With r²SCAN, we obtain for an atomically thin sheet of In6TeSe3S2 (remark: doubtful) an electron affinity (EA) of 4.37 eV.
Calculations on a sheet of InGaSe2 (on the lattice of InGaS2) with LAK (remark: doubtful) yield an electron affinity (EA) of 3.33 eV.